trigonal SiBi4Se7 [P-3m1, No. 164], -3% isotropic strain within the (0001) plane by r2SCAN+rVV10 => strain energy 15.26 meV per atom, average in-plane stress (tensile positive) -3.043 GPa
SnSeTe, two-dimensional crystal, ε_biax = +2% in plane by r2SCAN+rVV10 => strain energy 5.579 meV per atom, average in-plane stress σ_2D (+ tensile, − compressive) 2.111 N/m
NaLaZr2O6 [R3], -0.75% uniaxial strain along [1-100] by DFT (r2SCAN) => strain energy 0.531 meV per atom, uniaxial stress (tension positive) -1.546 GPa
Ga2Al5P7 [R3m], +2% uniaxial strain along [11-20], other dimensions held by SevenNet-l3i5+D3(BJ) (machine-learned potential) => strain energy 3.851 meV per atom, uniaxial stress (tension positive) 3.011 GPa
tetragonal AlCo4Mn2Ge [P4/mmm, No. 123], [001] axis strained uniaxially by +1.5% by PET-OMat-S (machine-learned potential) => strain energy 1.410 meV per atom, uniaxial stress (tension positive) 2.610 GPa
monoclinic Si2H7NS [Cc, No. 9], +1.5% isotropic strain within the (001) plane by r2SCAN+rVV10 => strain energy 0.665 meV per atom, average in-plane stress (tensile positive) 0.488 GPa
tetragonal NbO2 [I4_1/amd, No. 141], -3% isotropic strain within the (001) plane by MACE-MPA-0 (machine-learned potential) (remark: doubtful: it relaxed to a cell whose proportions differ from the given one's by over 8%) => strain energy 38.90 meV per atom, average in-plane stress (tensile positive) -16.76 GPa
trigonal Bi4As2Se3 [P-3m1, No. 164], [1-100] axis strained uniaxially by -1.5% by rev-vdW-DF2 => strain energy 1.452 meV per atom, uniaxial stress (tension positive) -1.090 GPa
monoclinic In3AuCo2Ni4 [Pm, No. 6], -0.75% isotropic strain within the (001) plane by SevenNet-l3i5 (machine-learned potential) => strain energy 0.701 meV per atom, average in-plane stress (tensile positive) -0.954 GPa
tetragonal CrGeAl2 [I4/mmm, No. 139], [100]–[001] shear strain: +5.4% by MACE-MPA-0 (machine-learned potential) => strain energy 9.239 meV per atom, τ 3.878 GPa
cubic VCo [Pm-3m, No. 221], under uniaxial strain of +1% in the [110] direction, other dimensions fixed by CHGNet 0.3.0 (machine-learned potential) => strain energy 0.930 meV per atom, uniaxial stress (tension positive) 2.143 GPa
URhIn [P-62m], +1.5% biaxial strain in the (0001) plane by MACE-MPA-0 (machine-learned potential) => strain energy 2.105 meV per atom, average in-plane stress (tensile positive) 1.025 GPa
beta1-Cu3Al [Fm-3m], +0.5% uniaxial strain along [111] by CHGNet 0.3.0 (machine-learned potential) => strain energy 0.142 meV per atom, uniaxial stress (tension positive) 0.706 GPa
cubic AlRhRuTi [F-43m, No. 216], +2.4% isotropic strain within the (110) plane by PET-MAD-S 1.6 (machine-learned potential) => strain energy 17.06 meV per atom, average in-plane stress (tensile positive) 7.843 GPa
monoclinic Hf4CN3 [C2/c, No. 15], [010]–[100] shear strain: +3% by PET-OMAD-S (machine-learned potential) => strain energy 5.469 meV per atom, τ 4.949 GPa
tetragonal ordered Cd0.5Zn0.5S [P-4m2, No. 115], +0.8% isotropic strain within the (110) plane by Stillinger-Weber (force field) => strain energy 0.895 meV per atom, average in-plane stress (tensile positive) 0.800 GPa
Cu2Al3 [P-3m1], +0.8% biaxial strain in the (10-10) plane by EAM (force field) => strain energy 0.316 meV per atom, average in-plane stress (tensile positive) 0.423 GPa
tetragonal Ni4CoMn3 [P4/mmm, No. 123], -3% isotropic strain within the (001) plane by DFT-PBEsol (remark: doubtful) => strain energy 17.54 meV per atom
monoclinic AuV2 [C2/m, No. 12], +1% isotropic strain within the (100) plane by SevenNet-0 (machine-learned potential) => strain energy 1.265 meV per atom, average in-plane stress (tensile positive) 1.367 GPa
monoclinic Mg3P2 [C2/m, No. 12], -0.8% isotropic strain within the (001) plane by DFT (r2SCAN) => strain energy 1.109 meV per atom, average in-plane stress (tensile positive) -1.119 GPa
orthorhombic VMg2O3 [Immm, No. 71], [010] axis strained uniaxially by +2% by PET-OMat-S+D3(BJ) (machine-learned potential) => strain energy 3.604 meV per atom, uniaxial stress (tension positive) 5.609 GPa
monoclinic CaGe4O9 [C2, No. 5], -1% isotropic strain within the (010) plane by MACE-MPA-0 (machine-learned potential) => strain energy 1.666 meV per atom, average in-plane stress (tensile positive) -2.130 GPa
LaY2O4 [Cmcm], +1.5% biaxial strain in the (001) plane, other dimensions held by DFT-PBEsol => strain energy 7.179 meV per atom, average in-plane stress (tensile positive) 5.135 GPa
trigonal In3Pt2 [P-3m1, No. 164], [0001] axis strained uniaxially by -3% by PET-OMAD-S (machine-learned potential) => strain energy 9.865 meV per atom, uniaxial stress (tension positive) -5.680 GPa
MgVF6 [C2/m], +2% biaxial strain in the (100) plane, other dimensions held by MACE-MPA-0+D3(BJ) (machine-learned potential) => strain energy 3.413 meV per atom, average in-plane stress (tensile positive) 1.836 GPa
trigonal RhCaO6Br [P312, No. 149], -2.4% isotropic strain within the (0001) plane by DFT-PBEsol => strain energy 13.78 meV per atom, average in-plane stress (tensile positive) -7.441 GPa
rhombohedral SnCs2GeI6 [R3m, No. 160], under uniaxial strain of +2% in the [11-20] direction, other dimensions fixed by PET-MAD-S 1.6 (machine-learned potential) (remark: doubtful: the cells may differ in a second way, such as a distortion that only some of them made, so their differences needn't come from the stated change) => strain energy -1.486 meV per atom, uniaxial stress (tension positive) 0.360 GPa
orthorhombic ordered Hg0.75Zn0.25Se [Amm2, No. 38], +1% isotropic strain within the (100) plane by Stillinger-Weber (force field) => strain energy 1.500 meV per atom, average in-plane stress (tensile positive) 0.898 GPa
monoclinic Zn3Ag7 [C2/m, No. 12], -1% isotropic strain within the (001) plane by PET-OMAD-S (machine-learned potential) => strain energy 1.036 meV per atom, average in-plane stress (tensile positive) -0.965 GPa
monoclinic InTlCl6 [C2, No. 5], under biaxial strain of -3.6% in the (001) plane, other dimensions fixed by PET-OMat-S+D3(BJ) (machine-learned potential) => strain energy 12.31 meV per atom, average in-plane stress (tensile positive) -2.145 GPa
R-Nb2O5 [C2/m], -1% biaxial strain in the (010) plane by MACE-MPA-0+D3(BJ) (machine-learned potential) => strain energy 2.220 meV per atom, average in-plane stress (tensile positive) -2.488 GPa
monoclinic Sn2Ca4S3O5 [Pm, No. 6], -1% isotropic strain within the (001) plane by DFT (r2SCAN) => strain energy 1.884 meV per atom, average in-plane stress (tensile positive) -1.585 GPa